We ran rVV10 on an isolated sheet of Sn$_{2}$S$_{3}$ (tin sesquisulfide) in P2$_{1}$/m (2L) and found that its electron affinity χ is 4.97 eV. Measurements on Sn2S3 (Pnma) find an electron affinity of 3.56 eV (single crystal, 300 K, XPS and IPES). We ran GGA-PBEsol on YBa$_{2}$O$_{3}$F (100) in P4/nmm (6.5 Å thick film) and found that its electron affinity χ is 1.19 eV. When an isolated sheet of Mo$_{2}$Sn$_{2}$S$_{5}$Se$_{3}$ in Cm (1L) is calculated with r²SCAN+D3(BJ) (remark: doubtful), the electron affinity χ is 5.17 eV. We ran optB88-vdW on CuScSrTe$_{3}$ (010) in P2$_{1}$/m (4.2 Å thick film) and found that its electron affinity χ is 3.36 eV. When Hg$_{3}$S$_{2}$Te (010) in Cc (13.0 Å thick film) is calculated with HSEsol, the electron affinity χ is 4.75 eV. We ran WC on SnMg$_{3}$SrN$_{4}$ (010) in Cm (6.9 Å thick film) and found that its electron affinity χ is 3.35 eV. When SrBaSi (110) in F$\bar{4}$3m (10.9 Å thick film) is calculated with LDA, the electron affinity χ is 1.77 eV. We ran r²SCAN+rVV10 on corundum-type gallium oxide (11$\bar{2}$0) (10.0 Å thick film) and found that its electron affinity χ is 5.25 eV. Experiment gives Ga2O3 (C2/m) an electron affinity of 4 eV.